First-principles data

When Sc4RuRh2Sn [R-3m, No. 166] is calculated with r2SCAN meta-GGA, the DOS(E_F) is 0.37 per eV per atom.

We ran r2SCAN meta-GGA on TbRuAsO [P4/nmm, No. 129] and found that its perceptual lightness L* is 74, its redness (a*) is -5, its CIELAB b* (+ yellow, − blue) is 6 and its chroma in the CIE L*a*b* colour space is 8.